compound & space group & case & measured & method & remark & result \\
\hline
AgNiCuAl & Pmmm, no. 47 & - & - & optPBE-vdW & - & theoretical VBM–CBM gap 0.0 eV \\
Ti$_{6}$PdSn & P3, no. 143 & - & - & BEEF-vdW & doubtful: it includes the strain energy of another functional's geometry & total energy with respect to the Pm$\bar{3}$-ordered phase -21.19 meV per atom \\
NbMoRu$_{2}$Co$_{2}$ & Cm, no. 8 & biaxially strained by -1.5% in the (001) plane & - & DFT (r2SCAN) & - & theoretical VBM–CBM gap 0.0 eV \\
Al$_{3}$B$_{4}$N$_{6}$As & R3m, no. 160 & biaxially strained by -0.8% in the (0001) plane & - & MS-PBEl & - & DOS within ~0.4 eV of E$_{F}$ 0.057 states/eV per atom; energy relative to the unstrained structure 1.667 meV per atom; direction-averaged in-plane stress σ$_{ip}$ (positive for tension) -3.573 GPa \\
UBi$_{2}$ & Pnma, no. 62 & - & - & MACE-MPA-0 (machine-learned potential) & - & G$_{VRH}$ 26.46 GPa; Young's modulus (Voigt–Reuss–Hill average) 68.80 GPa; Poisson's ratio from the Hill-averaged bulk and shear moduli 0.300; longitudinal wave velocity of the polycrystalline aggregate 2.770 km s⁻¹; v$_{t}$ (polycrystal) 1.481 km s⁻¹; Debye temperature from elastic constants 158.3 K \\
anti-La2O3-type Mg$_{3}$N$_{2}$ & - & - & - & hybrid DFT (HSE06) & - & mean atomic volume 11 Å³ per atom \\
CuS$_{2}$C$_{2}$O$_{6}$F$_{6}$ & P$\bar{1}$, no. 2 & uniaxially strained by -1.5% along [010] & - & HLE16 & - & maximum atom-resolved spin moment 0.565 μB \\
SiC & P3m1, no. 156 & uniaxially strained by +1% along [1$\bar{1}$00] & unstrained SiC (4H, P63mc): band gap 3.2 eV (300 K) & hybrid DFT (HSE06) & - & theoretical VBM–CBM gap 2.6 eV \\
TaSi$_{2}$ & Pnma, no. 62 & - & TaSi2 (hexagonal, P6222): formation enthalpy -119.2 kJ/mol & DFT-PBEsol & - & heat of formation -0.5 eV atom⁻¹ \\
PuGa & P4/mmm & - & - & r2SCAN+SOC & not the ground state & theoretical VBM–CBM gap 0.0 eV \\
TaTiN & P4/nmm, no. 129 & - & - & RPA@r2SCAN & - & heat of formation -0.8 eV atom⁻¹ \\
Cs$_{2}$CoSeSF & Cm, no. 8 & uniaxially strained by +2% along [11$\bar{2}$0] & - & DFT-PBEsol & doubtful & conduction-band effective mass 0.80 m0 \\
CdMg$_{4}$S$_{2}$Se$_{3}$ & I$\bar{4}$m2, no. 119 & - & - & PET-OMat-S (machine-learned potential) & - & G$_{VRH}$ 16.84 GPa; Young's modulus (Voigt–Reuss–Hill average) 45.25 GPa; C$_{11}$ 75.96 GPa; C$_{12}$ 28.55 GPa; C$_{13}$ 41.46 GPa; C$_{33}$ 58.59 GPa \\
CaMgSi$_{2}$P$_{4}$ & I$\bar{4}$, no. 82 & - & - & DFT (r2SCAN) & - & heat of formation -0.6 eV atom⁻¹ \\
InAlCl6 & C2 & +1% uniaxial strain along [100] & - & HSE06+D3 & - & theoretical min. direct gap 5.393 eV; median energy of optical excitations 11.00 eV; energy relative to the unstrained structure 0.300 meV per atom; uniaxial stress (tension positive) 0.449 GPa \\
Na5CuO2Te & P4/mmm & - & - & DFT-PBEsol & - & mean atomic volume 20 Å³ per atom \\